DFT results

CoNiSi (cobalt nickel silicide) (P3m1, no. 156), with the lattice vectors of PtNiSi by PBE → density of states within about 0.2 eV of the Fermi level 0.903 states/eV per atom, spin polarisation near the Fermi level -39.13 %, largest spin moment on one atom 0.988 μB, Drude plasma energy (mean over directions) 3.694 eV, Drude plasma energy (in the basal plane) 3.826 eV, Drude plasma energy (along c) 3.416 eV